Ga₂PdPtSr (P4/nmm, #129) | r²SCAN | electrons per atom (filled shells, Ga 4p) 2.2 | band centre from the Fermi level (filled shells, Ga 4p) -3.03 eV
La3RhPd (P21/c) | r²SCAN | electrons per atom (filled shells, La 5d) 2.1 | band centre from the Fermi level (filled shells, La 5d) -1.84 eV | electrons per atom (filled shells, La 4f) 0.2 | band centre from the Fermi level (filled shells, La 4f) -2.01 eV | electrons per atom (filled shells, Rh 4d) 8.3 | band centre from the Fermi level (filled shells, Rh 4d) -2.52 eV
SSeSr₄Te₂ (P2/m, #10) | r2SCAN+rVV10 | electrons per atom (filled shells, Te 5s) 1.8 | band centre from the valence band top (filled shells, Te 5s) -9.69 eV | electrons per atom (filled shells, Te 5p) 5.4 | band centre from the valence band top (filled shells, Te 5p) -1.24 eV | electrons per atom (filled shells, Se 4p) 5.4 | band centre from the valence band top (filled shells, Se 4p) -1.84 eV
CsGaO₄Ti (Cm, #8) | r²SCAN | electrons per atom (filled shells, Cs 5p) 5.9 | band centre from the valence band top (filled shells, Cs 5p) -6.30 eV | electrons per atom (filled shells, Ga 4s) 0.4 | band centre from the valence band top (filled shells, Ga 4s) -5.11 eV | electrons per atom (filled shells, Ga 4p) 0.8 | band centre from the valence band top (filled shells, Ga 4p) -2.92 eV